α-cristobalite SiO2(101) with 4.9 single silanols per nm², O atom (in a molecule with no bond to the surface; bonded to B and C; accepting an H bond from O; one of 3 alike) of intact adsorbed B(OEt)3, coverage 0.61 per nm² | r2SCAN+rVV10 | oxygen–boron bond length: 1.37 Å | oxygen–carbon bond length: 1.45 Å | d(H···A) of the H-bond accepted from O: 1.72 Å | vertical offset Δz from the highest non-H atom of the pre-adsorption surface: 2.1 Å